[DD-RSH-CAM] monoclinic Ga₂O₃, Pt_{Ga}, at the 4i position with 6 O nearest neighbours at 2.00 Å on average: Pt–O nearest-neighbour bond length for charge 0 = 2.00 Å, platinum displacement from the lattice site in the 0 charge state = 0.07 Å, Pt–O nearest-neighbour bond length for charge -1 = 2.00 Å, platinum displacement from the lattice site in the -1 charge state = 0.06 Å
[DD-RSH-CAM] ZrO2 (Pca21), Pt on Zr's site: Pt–O nearest-neighbour bond length for charge -1 = 2.02 Å, platinum displacement from the lattice site in the -1 charge state = 0.30 Å, Pt–O nearest-neighbour bond length for charge -2 = 1.96 Å, platinum displacement from the lattice site in the -2 charge state = 0.92 Å, Pt–O nearest-neighbour bond length for charge -4 = 1.99 Å, platinum displacement from the lattice site in the -4 charge state = 1.27 Å
[HSE06] B-Ta₂O₅, Ptᵢ: Pt–O nearest-neighbour bond length for charge +6 = 1.88 Å, Pt–O nearest-neighbour bond length for charge +5 = 1.89 Å, Pt–O nearest-neighbour bond length for charge +4 = 1.95 Å, Pt–O nearest-neighbour bond length for charge +2 = 1.98 Å, Pt–O nearest-neighbour bond length for charge 0 = 1.96 Å
[r2SCAN+rVV10] alpha-SnO (P4/nmm, no. 129), Pt_{Sn}: Pt–O nearest-neighbour bond length for charge 0 = 2.02 Å, platinum displacement from the lattice site in the 0 charge state = 0.90 Å